DFT results

ZrMnFeP2 (space group I-4m2) | r2SCAN (remark: metallic, and in good metals electrons carry most of the heat) | Pugh's ratio B/G: 1.73 | P-wave velocity V_P: 7.44 km/s | sound velocity v_T (shear mode): 4.25 km/s | mean sound speed: 4.73 km/s | θ_D: 600 K | minimum lattice thermal conductivity κ_min: 1.6 W/mK
Ca2AgZn7 (space group P-4m2) | r2SCAN | ħω_p (intraband, unscreened): 6.42 eV | minimum unscreened plasma energy over polarizations: 5.64 eV | lowest volume plasmon energy E_p: 10.77 eV | LSPR quality factor −ε′/ε″ (λ = 633 nm): 2.2 | solar-weighted absorptance of an optically thick sample: 20 % | visible transmittance T_vis at a film thickness of 10 nm: 37 %
Zn12Sn (space group I4/mmm) | r2SCAN | CIELAB lightness: 94 | CIELAB a*: 0.00 | CIELAB b*: 0.00 | CIELAB chroma C*: 0.00
AgHfF5 (space group Immm) | r2SCAN | average Bader charge of Ag: 0.84 e | average Bader charge of Hf: 2.92 e | average Bader charge of F: -0.75 e
CuRuF7 (space group Imma) | r2SCAN+U | shortest Ru–F distance: 1.84 Å | shortest Cu–F distance: 1.85 Å
Al2CrS4 (space group I-4) | r2SCAN | shear modulus G: 20.8 GPa | E: 53.9 GPa | Poisson's ratio: 0.30 | theoretical density: 2.54 g cm⁻³ | bulk modulus −V(∂P/∂V): 42.9 GPa | universal anisotropic index: 1.2; vs experiment: Al2CrS4 (spinel, Fd-3m): density = 3.19 g/cm³ (X-ray density)
FrLiMgS2 (space group I-4m2) | r2SCAN+rVV10 | EFG V_zz (Mg): 1.02 ×10²¹ V/m² | η_Q(Mg): 0.00 | magnitude of the Mg quadrupole coupling constant: 4.91 MHz | highest-frequency Mg NQR line: 1.47 MHz | EFG V_zz (S): 2.60 ×10²¹ V/m² | η_Q(S): 0.58
AgBi6O4(PO4)4 (space group P-1) | r2SCAN | Ag-projected spin moment magnitude from a calculation with spin-orbit coupling: 0.46 Bohr magnetons | total spin magnetic moment with spin-orbit coupling: 0.99 μB per formula unit
CaGe7N10 (space group Pc) | r2SCAN | n-type DOS effective mass: 0.29 m_0 | conduction band effective density of states N_c at room temperature: 3.9e+18 cm⁻³ | energy separation to the next conduction band: 1.29 eV | effective hole mass: 10 m_0 | hole density-of-states effective mass: 11 m_0 | effective valence band density of states (300 K): 9.1e+20 cm⁻³
Mg3BiN (space group Pm-3m) | r2SCAN | average Bader charge of Mg: 1.65 e | average Bader charge of Bi: -2.43 e | average Bader charge of N: -2.53 e
NbPt12Ga3 (space group P4/mmm) | r2SCAN | ħω_p (intraband, unscreened): 2.80 eV | minimum unscreened plasma energy over polarizations: 2.59 eV | solar-weighted absorptance of an optically thick sample: 41 % | visible transmittance T_vis at a film thickness of 10 nm: 10 % | hyperbolic bandwidth: 0.00 eV | average interband contribution to Im(ε) in the 800–2500 nm range: 31
Cu2MnSnTe2S2 (space group C2) | r2SCAN shifted to the HSE06 gap | refractive index at 589 nm in a direction 32° from the a axis: 2.98 | n_b(589 nm): 3.07 | n(589 nm) at 58° from c: 3.59
BaTi3(BO3)4 (space group C2) | r2SCAN+U | n-type DOS effective mass: 23 m_0 | conduction band effective density of states N_c at room temperature: 2.7e+21 cm⁻³ | separation between the lowest conduction band and the next one of the same spin: 0.00 eV | effective hole mass: 27 m_0 | hole density-of-states effective mass: 17 m_0 | effective valence band density of states (300 K): 1.8e+21 cm⁻³
Sr2ZnTe3 (space group Pnma) | r2SCAN+rVV10 | n-type DOS effective mass: 0.58 m_0 | conduction band effective density of states N_c at room temperature: 1.1e+19 cm⁻³ | energy separation to the next conduction band: 0.00 eV | effective hole mass: 0.93 m_0 | hole density-of-states effective mass: 1.1 m_0 | effective valence band density of states (300 K): 2.9e+19 cm⁻³
Zr3NbAl2C2 (space group P3m1) | r2SCAN | interband contribution to ε_2 at 0.5 eV: 44 | interband contribution to ε_2 at 0.75 eV: 33 | interband contribution to ε_2 at 1 eV: 25 | interband contribution to ε_2 at 1.25 eV: 23 | interband contribution to ε_2 at 1.5 eV: 21 | interband contribution to ε_2 at 2 eV: 15
Ta2MoSe4S2 (space group P3m1) | r2SCAN+rVV10 | shortest Mo–S distance: 2.45 Å | shortest Ta–Se distance: 2.58 Å
RbPbVO5 (space group C2/c) | r2SCAN | average Bader charge of Rb: 0.87 e | average Bader charge of Pb: 2.21 e | average Bader charge of V: 2.27 e | average Bader charge of O: -1.07 e
Cs2CoPu3O12 (space group R-3m) | r2SCAN | μ_0M: 0.27 T | electron spin polarisation at ε_F: 98 %
C5H9NS2 (space group P-1) | r2SCAN+rVV10 | bulk elastic modulus: 11 GPa
Tb2TeS2 (space group Immm) | r2SCAN+rVV10 | shortest Tb–S distance: 2.72 Å | shortest Tb–Te distance: 3.06 Å
AlV2F9 (space group P-3m1) | r2SCAN+U | C11: 195 GPa | C12: 65.5 GPa | C13: 99.8 GPa | C33: 163 GPa | C44: 97.5 GPa | C14: -46.8 GPa
Ba2GeP2 (space group P2_1/c) | r2SCAN+rVV10 shifted to the HSE06 gap | n(589 nm) nearly ⊥ bc: 2.60 | n_b(589 nm): 3.39 | n(589 nm) at 4° from c: 4.26
K2PaCl6 (space group C2/m) | r2SCAN+rVV10 | mean atomic volume: 30 Å³/atom
LaAgOS (space group P4/nmm) | r2SCAN | bulk elastic modulus: 80 GPa
C15H15NO2 (space group P-1) | r2SCAN+rVV10 | 2p orbital population per N atom (occupied states): 3.3 | centre of gravity of the occupied N 2p states with respect to the top of the valence band: -6.87 eV
Hf3Ti3Al2 (space group Pmmm) | r2SCAN | calculated energy gap: 0.0 eV
SrCu3S3 (space group P6_3/m) | r2SCAN | strontium 4d density of states at the Fermi energy per eV per strontium atom: 0.067 | copper 3d density of states at the Fermi energy per eV per copper atom: 0.38 | sulfur 3p density of states at the Fermi energy per eV per sulfur atom: 0.36
KNH2SO3 (space group Pbcm) | r2SCAN | band gap pressure coefficient: 131 meV/GPa | calculated band gap volume deformation potential: -3.32 eV | calculated volume deformation potential of the minimum direct band gap: -3.80 eV | bulk modulus −V(∂P/∂V): 25.3 GPa
FeN2Se2 (space group C2/m) | r2SCAN+rVV10 | C11: 52.9 GPa | C12: 20.7 GPa | C13: 5.8 GPa | C22: 68.4 GPa | C23: 4.2 GPa | C33: 16.3 GPa
Mg3Hf2 (space group R-3m) | r2SCAN | average Bader charge of Mg: 0.37 e | average Bader charge of Hf: -0.55 e
C10H10AgClN4O4S (space group P2_12_12) | r2SCAN+rVV10 | average Bader charge of Ag: 0.63 e | average Bader charge of C: 0.44 e | average Bader charge of O: -1.06 e | average Bader charge of N: -1.31 e | average Bader charge of H: 0.11 e | average Bader charge of S: 0.06 e
YMg11Rh (space group C2/m) | r2SCAN | CIELAB lightness: 85 | CIELAB a*: 1 | CIELAB b*: -3 | CIELAB chroma C*: 3